When the first intermediate in the aqueous cleavage of the Si-O bond of Si(OSiH3)3-OH (a cluster model of SiO2) by HF (3 further explicit waters, etchant at 1 mol/L, associative path; at this point: adduct) is calculated with B3LYP-D4/C-PCM, the Si–O distance to the leaving group is 1.681 angstrom, the interatomic distance between Si and F in the new bond is 1.756 angstrom and the angle subtended at the central atom by the added group and the leaving group is 89 degrees.
When an In atom (neighbours O at 2.05, 2.09, 2.14, 2.18 and 2.20 Å; nearest metal Zn at 2.92 Å; 5.15 Å from the defect) at an O vacancy (charge +1; the missing O was bonded to 1 In, 2 Ga and 1 Zn; nearest metals Ga at 1.7 Å, Zn at 2.2 Å, In at 2.6 Å, Ga at 2.8 Å and Ga at 3.1 Å) in amorphous phase of In-Ga-Zn-O with 1:3:6 cation stoichiometry is calculated with DFT-r2SCAN (remark: a learned potential made the glass; this form is never the stable one in HSE06), the s-orbital spin population in the atom's PAW sphere is 0.002 electrons, the p-orbital spin population in the atom's PAW sphere is 0.001 electrons and the atomic d spin population ρ$_{d}$ within the PAW radius is 0.001 electrons.
We ran DFT-r2SCAN on Hf3Ge2 in P4/mbm (r2SCAN structure) and found that its ρλ along the a axis at constant λ is 18.3 ×10⁻¹⁶ Ω m², its product of bulk resistivity and electron mean free path for current along c, with constant mean free path is 13.0 ×10⁻¹⁶ Ω m² and its ρλ product (constant mean free path, from the direction-averaged conductivity) is 16.1 ×10⁻¹⁶ Ω m².
When F_i at the 30° Shockley partial in germanium in Fd-3m, No. 227 (Burgers vector 1/6⟨112⟩, line along ⟨110⟩, glide plane (111), core structure: glide set, with its core atoms paired along the line, one defect per 16.1 Å of line) is calculated with DFT-r2SCAN (remark: this method missed its lab check in Si), the defect–dislocation binding energy for q = -1, positive for attraction is 0.76 eV.
When a C atom (in C12H34N4Zr; bonded to 2 H, N and C; one of 4 alike) of reacted Zr(NEtMe)4 (turned into C12H34N4Zr (with H2 from the slab, on O)) on a-SiO$_{2}$ (4.1 OH/nm²) (surface concentration Γ = 0.69 nm⁻²) is calculated with r²SCAN on r²SCAN+rVV10 geometries (remark: one small patch, and a learned potential made the glass; the surface is metastable, as it has a lower form; other products may be lower), the C Bader charge (ground state) is 0.41 e, the Bader atomic charge q(C) in the core-hole final state, hole charge counted is -0.75 e, the number of electrons gained by the adsorbate on core-hole formation from Bader analysis, which overestimates the charge transfer is 0.07 and the highest minus lowest initial-state C 1s core-level shift (CLS) among like atoms is 0.44 eV.
When o-HfO$_{2}$ (Pca2₁, polar) (-3% biaxially strained (111) film, homogeneous polarization reversal by polar/spacer layer interchange) is calculated with HSE06 on r²SCAN+rVV10 geometries (remark: not checked against measurements), the barrier height for polarization switching is 27.4 meV per formula unit.
When nickel monoaluminide in Pm-3m, No. 221 (compression ∥ [111], all other σ$_{ij}$ = 0) is calculated with DFT-r2SCAN (remark: past the first instability in r2SCAN), the minimum Ni–Al distance at maximum stress among atoms that are neighbors in the unstrained crystal is 1.73 angstrom, the maximum Ni–Al bond length at peak stress (bonds as defined in the unstrained crystal) is 2.58 angstrom, the smallest nickel–nickel separation at maximum stress between atoms that were neighbours at zero strain is 2.76 angstrom, the largest separation of initially neighboring nickel atoms at the highest stress reached is 2.76 angstrom, the smallest aluminum–aluminum separation at maximum stress between atoms that were neighbours at zero strain is 2.76 angstrom and the largest separation of initially neighboring aluminum atoms at the highest stress reached is 2.76 angstrom.
We ran r²SCAN-D4//ωB97X-D3(BJ) on gaseous IrBr4 (name: iridium tetrabromide) (remark: a ground state's spin is unsure) and found that its electronic energy of the quartet relative to the doublet is -0.08 eV.
When the reaction O-[C3H9Si]* + HfCl4 → O-HfCl3* + [C3H9Si]Cl at a full inhibitor layer of (dimethylamino)trimethylsilane (bound by SiMe3(NMe2) + H* → SiC3H9* + C2H7N; 3.9 per nm²), less one molecule per cell, on a-Ta$_{2}$O$_{5}$ (4.7 OH/nm²) (surface cell area 1.27 nm², p = 10 Pa) is calculated with transition-state theory on optB88-vdW//r²SCAN+rVV10 (remark: not checked against measurements; one patch of a glass that a learned potential made; the slab has a lower form; with estimated vibrations), the log10 of net reaction events per site per second at 150 °C, disregarding competing reactions is -14.9, the log10 of net reaction events per site per second at 250 °C, disregarding competing reactions is -12.1 and the log10 of net reaction events per site per second at 350 °C, disregarding competing reactions is -10.2.
When F on O's site in amorphous Ga2O3 (at an O site originally bonded to Ga at 1.86 Å, Ga at 1.89 Å, Ga at 1.96 Å) is calculated with DFT-r2SCAN (remark: a learned potential made the glass; not checked against measurements; one site in one model), the reaction energy E$_{r}$ for occupying the vacant O site from ½F$_{2}$ (charge state going from 0 to +1, electron chemical potential at the CBM, negative if downhill) is -4.33 eV and the reaction energy E$_{r}$ for occupying the vacant O site from ½F$_{2}$ (charge state going from +2 to +1, electron chemical potential at the CBM, negative if downhill) is -5.03 eV.
We ran DFT-r2SCAN on GaN (wurtzite), Sc content 50% of all cation sites, adjacent basal planes filled in turn by Sc (monodomain state, Ga$_{24}$Sc$_{24}$N$_{48}$ cell at its equilibrium lattice parameters) (remark: the same calculation in r2SCAN+rVV10 missed its lab check) and found that its d$_{33}$ is 7.8 pm/V, its d$_{31}$ is -3.3 pm/V, its d$_{15}$ is -4.9 pm/V and its effective thin-film piezoelectric constant d33,f, clamped in plane, along c is 4.64 pm/V.
When the F–Ca pair (neutral atoms, isolated) (lowest-lying electronic state obtained) is calculated with scalar-relativistic r²SCAN, the HOMO energy at 0.4 Å is -3.63 eV, the HOMO energy at 0.45 Å is -3.58 eV, the HOMO energy at 0.5 Å is -3.28 eV, the HOMO energy at 0.6 Å is -2.83 eV, the HOMO energy at 0.7 Å is -2.74 eV and the HOMO energy at 0.8 Å is -2.60 eV.